Calculated properties

compound, system, method, remark, a_iso(²⁷Al) [MHz], ²⁷Al anisotropic hyperfine constant b (A∥ = a + 2b) [MHz]
wurtzite AlN, "C_i defect, charge +3, spin 1/2, about C3v symmetry, nucleus: Al with 4 N at 1.86 to 2.01 Å, 2.45 Å from the atom with the most spin, mean of 3 alike", hybrid DFT (HSE06), "this charge is never the stable one; a lower, rearranged state exists; the isotropic part lacks core polarization", 21.2, -0.71